Computed values

Ge1 N3 Sc4 (P63/mmc, hexagonal) by r2SCAN → N 2p electron count per atom (filled states) 4.2, centre of gravity of the occupied N 2p states with respect to the Fermi energy -4.01 eV
N6 Sc5 Ti1 (C2/m, monoclinic) by r2SCAN → Sc 3d electron count per atom (filled states) 1.5, centre of gravity of the occupied Sc 3d states with respect to the Fermi energy -3.90 eV, Ti 3d electron count per atom (filled states) 2.3, centre of gravity of the occupied Ti 3d states with respect to the Fermi energy -4.05 eV, N 2p electron count per atom (filled states) 4.2, centre of gravity of the occupied N 2p states with respect to the Fermi energy -4.01 eV
As3 Sc4 Se1 (Pm-3m, cubic) by r2SCAN → formation energy -1.69 eV per atom
Ba2Pd8P (Amm2) by r2SCAN → plasma energy 2.89 eV, Fermi-surface rms average of vF 3.84 ×10⁵ m/s, product of resistivity and mean free path 23.7 ×10⁻¹⁶ Ω m², ħω_p,min 1.66 eV, largest principal plasma frequency 3.55 eV, ρ0λ along the best axis 15.9 ×10⁻¹⁶ Ω m²
Ag2 Au1 Ba3 (Cmmm, orthorhombic) by r2SCAN → 450 nm reflectance 49 %, 550 nm reflectance 35 %, 633 nm reflectance 25 %, 650 nm reflectance 26 %
Rb3Pu(PO4)2 (C2/m) by r2SCAN+U → electric field gradient Vzz at P -2.27 ×10²¹ V/m², phosphorus electric field gradient (EFG) asymmetry parameter 0.19
Pd1 Pt1 Si2 Sr1 (I-4m2, tetragonal) by r2SCAN → Fermi-level DOS including spin-orbit effects 0.51 per eV per atom
F2 O2 Sn3 (Pnma, orthorhombic) by r2SCAN+rVV10 → nearest-neighbour bond length d(Sn–F) 2.03 angstrom, nearest-neighbour bond length d(Sn–O) 2.15 angstrom
Ga3 Pt1 V12 (Pmmm, orthorhombic) by r2SCAN → Ga 4p electron count per atom (filled states) 2.7, centre of gravity of the occupied Ga 4p states with respect to the Fermi energy -2.92 eV
Cr3 Rh7 (C2/m, monoclinic) by r2SCAN → nearest-neighbour bond length d(Cr–Rh) 2.63 angstrom
Eu1 Gd1 Se2 (R-3m, rhombohedral) by r2SCAN+rVV10 → electric field gradient Vzz at Eu -1.17 ×10²¹ V/m², europium electric field gradient (EFG) asymmetry parameter 0.00, magnitude of CQ(Eu) 25.5 MHz, highest Eu NQR frequency 7.65 MHz, electric field gradient Vzz at Gd -0.31 ×10²¹ V/m², gadolinium electric field gradient (EFG) asymmetry parameter 0.00
Mo2CrSi (Ama2) by r2SCAN → plasma energy 4.70 eV, Fermi-surface rms average of vF 4.92 ×10⁵ m/s, product of resistivity and mean free path 11.1 ×10⁻¹⁶ Ω m², ħω_p,min 4.57 eV, largest principal plasma frequency 4.78 eV, ρ0λ along the best axis 10.8 ×10⁻¹⁶ Ω m²